Computed values

Task: estimate the r2SCAN result for Ga diffusion by exchange with a vacancy in Ta2C (P-3m1) (on Ta's site, paired with a vacancy of Ta).
Answer: magnetic moment of Ga in the lowest-energy state 0 μ_B, relaxation volume in the lowest-energy state -1.1 Å3, minimum Ga-Ta distance in the ground state 2.70 Å and minimum Ga-C distance in the ground state 2.98 Å